compound, system, theory, remark, electronic free energy relative to its polar form with 10×10¹³ holes per cm² [meV per 10-atom cell], electronic free energy relative to its polar form with 3×10¹³ holes per cm² [meV per 10-atom cell], electronic free energy relative to its polar form with 1×10¹³ holes per cm² [meV per 10-atom cell], electronic free energy relative to its polar form with no carriers [meV per 10-atom cell], electronic free energy relative to its polar form with 1×10¹³ electrons per cm² [meV per 10-atom cell], electronic free energy relative to its polar form with 3×10¹³ electrons per cm² [meV per 10-atom cell]
a CuInP2S6-type monolayer of CuGaP2S6 at the transition state of uniform polarization reversal, "the polar form is taken with its dipole pointing up, doped by two symmetric gates, carriers at 300 K, atoms held fixed", r²SCAN+rVV10, not checked against measurements, 29.11, 153.54, 195.46, 217.41, 215.15, 208.92